Computed values

[r²SCAN] IrNiBaKO6 in C2/m: heat of formation = -1.55 eV/atom
[r2SCAN+rVV10] LaAgSb2O5 in Pc: heat of formation = -1.88 eV/atom
[r²SCAN] Bi4Ni3Hf3 in I-43d: heat of formation = -0.24 eV/atom
[r²SCAN] pyrochlore Hf2Y2O7 in Fd-3m: heat of formation = -3.83 eV/atom
[r²SCAN] Ti3AlN5 in C2/m: heat of formation = -1.57 eV/atom
[r²SCAN] ZnBaSbTe4 in P21/c: heat of formation = -0.79 eV/atom
[r2SCAN+rVV10] BeHg3S4 in P2/c: heat of formation = -0.40 eV/atom
[r2SCAN+U] MnLa2SrO6 in P21/m: heat of formation = -3.12 eV/atom
[r2SCAN+rVV10] Nb2SeS2 in P6322: heat of formation = -1.25 eV/atom
[r²SCAN] ZrAu2PtO5 in Pmn21: heat of formation = -1.40 eV/atom
[r²SCAN] Ni2MoSi2 in R-3m: heat of formation = -0.26 eV/atom
[r²SCAN] HfCuY2O6 in P21/c: heat of formation = -3.15 eV/atom
[r2SCAN+U] CrFeCuO3 in P21/m: heat of formation = -1.62 eV/atom
[r²SCAN] Ga7B3 in P-3: heat of formation = 0.16 eV/atom
[r²SCAN] SbO2 in P-6m2: heat of formation = -1.28 eV/atom [experimental value: Sb2O4 (orthorhombic, Pna21): formation enthalpy = -214 kcal/mol, or -1.55 eV/atom (298 K)]
[r²SCAN] Mn4VNb in F-43m: heat of formation = 0.05 eV/atom
[r2SCAN+U+rVV10] FeSeF7 in P21: heat of formation = -2.16 eV/atom
[r²SCAN] In4YN5 in Pnma: heat of formation = -0.31 eV/atom
[r2SCAN+U+rVV10] HfNiBi2O6 in P21/c: heat of formation = -2.04 eV/atom
[rev-vdW-DF2] SbB2O3F3 in P-1: heat of formation = -2.42 eV/atom
[r²SCAN] Sr4ON2 in C2/m: heat of formation = -1.27 eV/atom
[r²SCAN] Ga2PdO3 in P-1: heat of formation = -1.65 eV/atom
[r2SCAN+U] Ca4NiO5 in P-3m1: heat of formation = -2.83 eV/atom
[r²SCAN] ZrGe2 in Fddd: heat of formation = -0.54 eV/atom